DFT results

amorphous HfO2 with 6.7 OH per nm², then modified (added HCl: 6.7 per nm²), recoil ejection of H3O from the surface, 1.19 nm² cell at 0 K, H₃O (no covalent bonds to the surface, O 0.41 Å under the highest atom) kicked as a whole along the outward normal | HSE06 on r2SCAN geometries (remark: not checked against measurements; it's an ion on the surface but leaves neutral, so this includes moving an electron; a learned potential made the glass) | neutral H₃O removal energy at frozen geometry 7.11 eV